Computed values

With r2SCAN, we obtain for monoclinic Ba-Ag-Au compound Ba3Ag2Au4 [C2/m] a states at the Fermi level per eV per atom of its element (Ba 5d) of 0.39, a states at the Fermi level per eV per atom of its element (Ag 4d) of 0.022 and a states at the Fermi level per eV per atom of its element (Au 5d) of 0.034.
With r2SCAN, we obtain for monoclinic Ni-Au-Zn compound NiAuZn [Cm] a permittivity at 633 nm (ε1) of -5.4 and a permittivity at 633 nm (ε2) of 18.
Calculations on Na3TiF8 [Cmcm] with r2SCAN yield a distance to the next valence band of its spin of 0.00 eV.
Calculations on the 119Sn Mössbauer effect in orthorhombic LiPaSn2S5 (lithium protactinium tin sulfide) [Cmc2_1] with r2SCAN+rVV10 yield a mean isomer shift against CaSnO3 or SnO2 of 3.56 mm/s.
With HSE06, we obtain for monoclinic Na2CaThSe4 (sodium calcium thorium selenide) [P2/m] a calculated band gap of 2.67 eV.
Calculations on hexagonal scandium [P6_3/mmc] with r2SCAN yield a formation energy of 0.03 eV per atom.
Calculations on monoclinic Ag2Sc2SnS6 (silver scandium tin sulfide) [C2/m] with r2SCAN+SOC yield a valence spin splitting of 0.00 meV, a valence spin splitting coefficient α of 0.00 eV Å, a conduction spin splitting of 0.00 meV and a conduction spin splitting coefficient α of 0.00 eV Å.
Calculations on Mg2AlB6 [Pbam] with r2SCAN yield a field gradient Vzz (Al) of 0.49 ×10²¹ V/m², a field gradient's asymmetry (Al) of 0.17, a quadrupole coupling size (Al) of 1.75 MHz and a highest NQR line (Al) of 0.522 MHz.